DFT results

r²SCAN run on a-InGaZnO4 (low density, 5.53 g/cc), Ga atom (bonded to 4 O; 2.90 Å from the defect) at interstitial H (charge -1; as a hydroxyl; nearest metals Zn at 2.4 Å, In at 2.5 Å, In at 2.5 Å, In at 2.6 Å and Ga at 2.9 Å) (remark: such values missed their lab check; a learned potential made the glass; it may ionize in a larger cell; metals trap two of the electrons, and in HSE06 such forms are almost never as stable as charge +1) finished: quadrupole coupling C_Q of ⁷¹Ga = -26.3 MHz, field-gradient asymmetry η = 0.33
PBE0-D3(BJ)//ωB97X-D3(BJ) run on gas-phase dissociative electron attachment e⁻ + F3NO → NF3⁻ (much stretched) + O (remark: not checked against measurements) finished: thermochemical threshold energy at 0 K = 1.74 eV
PBEsol run on brookite TiO2 with 1 Al for Ti and 1 F for O in 8 formula units, minimum-energy configuration among those examined, at zero applied stress (remark: the same calculation in r2SCAN+rVV10 missed its lab check; these methods wrongly put other TiO2 phases below rutile; the brookite cell's phonons weren't tested) finished: energy relative to the rutile phase = -29.2 meV per formula unit
PBEsol on HSE06 geometries run on anatase TiO2 (space group I4_1/amd), Al-vacancy pair (Al(Ti)–V(O)), charge +2, spin 1/2, about C1 symmetry, nucleus: Al with 5 O at 1.77 to 1.86 Å, part of the defect, 5.69 Å from the atom with the most spin (remark: the defect's images may have set the spin's place) finished: quadrupole coupling eQVzz/h of ²⁷Al = 7.29 MHz, net spin on the atom (in its Voronoi cell) = 0.000 electrons
rev-vdW-DF2 run on cyclo[SiSiSi] adsorbed on Ru(0001) (remark: an adsorbate's atoms are at most weakly bonded to each other) finished: net Bader charge on the adsorbate = 0.97 e, work function change on adsorption (one adsorbate per 1.02 nm²) = -0.15 eV, highest harmonic wavenumber of the adsorbate = 297 cm-1
rev-vdW-DF2 run on Ta substituting for one Si atom in the top layer of the Co/Si-terminated CoSi(100) surface finished: height of Ta above the clean surface's top atoms = 0.23 Å, displacement of Ta from the lattice site = 0.25 Å, distance from Ta to the nearest Co = 2.43 Å, distance from Ta to the nearest Si = 2.71 Å, Bader charge of Ta = 0.96 e, largest displacement of a host atom = 0.07 Å
r2SCAN+rVV10 run on wurtzite GaN with Sc on 8.33% of the cation sites, (0001) film at -1% biaxial strain, one quasi-random Ga44Sc4N48 cell finished: effective coordination number of Ga = 4.0, mean bond length of Ga = 1.939 Å, effective coordination number of Sc = 4.0, mean bond length of Sc = 2.053 Å, effective coordination number of N = 4.0, mean bond length of N = 1.946 Å
PBEsol on HSE06 geometries run on wurtzite AlN (space group P63mc), interstitial N, charge -2, spin 1/2, about Cs symmetry, nucleus: N with 4 Al at 1.75 to 1.97 Å, with the most spin (remark: this charge is never the stable one) finished: isotropic ¹⁴N hyperfine coupling a = 37.6 MHz, axial ¹⁴N hyperfine coupling b (A∥ = a + 2b) = 21.7 MHz, quadrupole coupling eQVzz/h of ¹⁴N = 2.05 MHz, net spin on the atom (in its Voronoi cell) = 0.402 electrons
r²SCAN run on amorphous indium gallium oxide with an atomic In:Ga ratio of 1:1, O atom (bonded to 2 In and 1 Ga; 3.28 Å from the defect) at interstitial H (charge -1; as H on metal; nearest metals Ga at 1.8 Å, In at 2.0 Å, In at 2.7 Å, In at 3.1 Å and In at 3.4 Å) (remark: not checked against measurements; a learned potential made the glass; usually not the lowest form at this charge; includes a lasting rearrangement of the glass; without the cell's charged background, about 0.2 eV higher per unit of positive charge; with the core hole its sign may differ) finished: initial-state O 1s binding-energy shift (relative to its element's mean in the defect-free film) = 0.15 eV, initial-state O 1s binding-energy shift (relative to the same atom without the defect) = 0.06 eV
r2SCAN+rVV10 run on clean TiN(100), reaction Ru(tmm)(CO)3 → RuC7H6O3* (in which its C bonds to the surface's N; Ru(tmm)(CO)3 = tricarbonyl(trimethylenemethane)ruthenium), 1.16 nm² of surface per supercell finished: length of the new C-N bond in the product = 1.39 Å
PW6B95-D3(BJ)//ωB97X-D3(BJ) run on the gas-phase oxidative addition Ir(C2H4)Cp + H2O → IrH(C2H4)Cp(OH) (remark: the same calculation in ωB97M-V missed its lab check on transition metals' reaction enthalpies) finished: reaction enthalpy at 298 K = -72.3 kJ/mol
RPBE//rev-vdW-DF2 run on the reaction cyclo[CH(SiH3)CHCHCHCH]* → (Cp)* + SiH3* on Si-terminated TiSi(210) (axes b < c < a) (remark: not checked against measurements) finished: reaction energy (each species adsorbed separately) = -0.61 eV